Computed values

According to r2SCAN, Ba2SrRuO6 (No. 87) ((001) in-plane biaxial strain of -0.5%) (remark: not the ground state) has a lowest optical-branch frequency at the BZ center (negative for an imaginary mode) of 55.06 cm^-1.
According to r2SCAN, Y2ZnGeO6 (No. 146) has an enthalpy of formation of -2.80 eV atom⁻¹.
According to PBEsol, AlHf4N4 (I4/m) (at 16 GPa) has an electronic density of states near the Fermi level (within about 0.2 eV) of 0.380 states/eV per atom.
According to r2SCAN, V5Zn (No. 65) has an electronic density of states near the Fermi level (within about 0.2 eV) of 1.013 states/eV per atom, a Drude plasma energy ħω_p averaged over directions of 4.344 eV and a ρ × λ (directional average) of 8.554 10⁻¹⁶ Ω m².
At the r2SCAN level, Hf3NiIr2Cu3Al3 (No. 44) shows a V/N of 14.9 Å^3/atom.
At the PBEsol level, In2TiF6 (No. 12) shows an average electron effective mass of 1.42 mₑ.
According to GAM, CuSnBi (No. 216) (under 3 GPa pressure) has a lowest optical-branch frequency at the BZ center (negative for an imaginary mode) of 89.24 cm^-1.
At the HISS level, LiSrCuCl5F (No. 1) shows a magnetization M of 0.22 μB per atom.
At the HSE06 level, MgHfN2 (No. 141) shows a calculated lowest direct bandgap of 1.805 eV.
According to SCAN, α-NaFeO2-type SrHfN2 ((0001) in-plane biaxial strain of +1%) has a V/N of 14.3 Å^3/atom.
According to r2SCAN, ordered Sr0.5Ca0.5I0.75Br1.25 (No. 8) (remark: doubtful: it includes the strain energy of another functional's geometry) has an enthalpy of formation of -2.31 eV atom⁻¹.
According to vdW-DF2, RbRhTe2 (No. 160) (remark: doubtful) has a harmonic mean of the directional hole effective masses of 3.027 mₑ.
At the MS0 level, NaLiSn2I6 (R3) shows an enthalpy of formation of -0.90 eV atom⁻¹.
At the HSE06 level, ordered Sc0.375In0.375Ga0.25N (No. 10) ((010) in-plane biaxial strain of -1.2%) shows a calculated lowest direct bandgap of 2.697 eV.
At the PET-OMAD-S (machine-learned potential) level, Sn5Si7 (No. 8) shows a lowest optical-branch frequency at the BZ center (negative for an imaginary mode) of 12.94 cm^-1.
At the PET-MAD-S 1.6 (machine-learned potential) level, Au5In (R32) shows a lowest optical-branch frequency at the BZ center (negative for an imaginary mode) of 39.14 cm^-1.
At the AM05 level, SnPtO4 (P2/m) shows a lowest optical-branch frequency at the BZ center (negative for an imaginary mode) of 158.5 cm^-1.
According to r2SCAN, Na2Tl3Br5 (C2/m) (remark: doubtful) has an average electron effective mass of 0.47 mₑ.
At the PBEsol level, CoCuIn2 (Imm2) shows a ρ of 8.782 g cm⁻³, an average nearest-neighbor distance ⟨d_NN⟩ of 2.557 Å, a lattice constant a of 2.886 Å, a unit cell dimension b of 4.243 Å, a length of lattice vector c of 10.88 Å and a mean bond length between the In site and its 12 nearest neighbours of 2.932 Å.
According to PBEsol, TiFe4Pd (No. 216) (remark: doubtful; without LO-TO splitting) has a highest optical phonon frequency at Γ of 394 cm^-1.
At the PET-OMAD-S+D3(BJ) (machine-learned potential) level, Cs2SeI4 (No. 139) ((001) in-plane biaxial strain of -1.5%) shows an elastic strain energy of 1.378 meV/atom and an average in-plane stress (tensile positive) of -0.362 GPa.
At the HSE12 level, Mn2FeGe (No. 216) (remark: doubtful) shows a V/N of 15.5 Å^3/atom.
According to HSE12s, TiMo2Ru (No. 71) (same cell size and shape as TiV2Ru) has an electronic density of states near the Fermi level (within about 0.2 eV) of 0.464 states/eV per atom and an average Fermi velocity of 7.457 10⁵ m/s.
At the MS1 level, Ba2Sr2Li3AgAs4 (Imm2) (remark: doubtful) shows an average electron effective mass of 0.37 mₑ.
According to HSE06, Ca4BiTe2I (I4/mmm) has a calculated bandgap of 1.76 eV.
At the PET-OMat-S+D3(BJ) (machine-learned potential) level, rutile germanium dioxide (No. 136) ([001]–[110] shear strain: +2.25%) shows an elastic strain energy of 2.141 meV/atom and a shear stress σ_s of 3.140 GPa.
According to MACE-MPA-0 (machine-learned potential), ordered WNi3Mg0.5Zn1.5 (No. 107) has a shear sound speed (polycrystalline) of 2.552 km/s and a Debye temperature (elastic) of 363.5 K.
At the HSE06 level, ordered MgAu2Se1.5S2.5 (No. 1) shows a highest Gamma-point phonon wavenumber of the calculated cell of 367.7 cm^-1 and an energy relative to the composition-weighted average of MgAu2Se4 and MgAu2S4 in their I41/a forms of 4.089 meV/atom.
According to r2SCAN, PtAuAgIn (No. 131) has a ρ of 14.64 g cm⁻³, an average nearest-neighbor distance ⟨d_NN⟩ of 2.890 Å, a lattice constant a of 4.178 Å, a length of lattice vector c of 7.989 Å and a mean bond length between the Pt site and its 12 nearest neighbours of 2.911 Å.
According to optB88-vdW, TiClI3 (No. 186) (under 1.5 GPa pressure) has a V/N of 36.0 Å^3/atom.
According to r2SCAN+D3(BJ), In4GaP4Sb (R3m) has an enthalpy of formation of -0.28 eV atom⁻¹.
At the PBEsol level, AlVW (P3m1) (remark: without LO-TO splitting) shows a highest optical phonon frequency at Γ of 320 cm^-1.